tetragonal Pb3SnTe4 (space group P4/mmm), Al_i center
functional: r²SCAN+rVV10
volume that one added Al atom takes up: 32.1 Å³
change of the cell's net moment with one Al atom added: 0.00 μB

Cd4SeS3 (space group Pmn21), interstitial Al
functional: r²SCAN+rVV10
volume that one added Al atom takes up: 27.3 Å³
change of the cell's net moment with one Al atom added: 0.00 μB